Simulation summary

Q: What does HSE06 on r2SCAN+rVV10 geometries give for P42/nmc-phase Hf$_{0.5}$Zr$_{0.5}$O$_2$ whose cation sites are 18.8% Pr and whose O sites are 4.69% vacant, the vacancies compensating the dopant (zero stress, one Hf$_{13}$Zr$_{13}$Pr$_6$O$_{61}$ special quasirandom structure (SQS)) (remark: not checked against measurements; the polar phase is strongly distorted; the tetragonal cell is distorted, and is tetragonal only on average; nearer to cubic than to tetragonal; 4f levels left out)?
A: The highest filled level relative to the polar Pca21 phase's (aligned at the anions) is 0.12 eV and the lowest empty level relative to the polar Pca21 phase's (aligned at the anions) is 0.26 eV.